DFT results

zinc blende SiGe, substitutional yttrium on the silicon site (YSi), chemically ordered alloy, defect charge 0, total spin 1/2, approximate point group Cs; r²SCAN on HSE06 geometries (remark: sensitive to the k-mesh); total spin-up minus spin-down population of the Ge atoms 0.65 electrons; total spin-up minus spin-down population of the Si atoms 0.27 electrons; total spin-up minus spin-down population of the Y atoms 0.08 electrons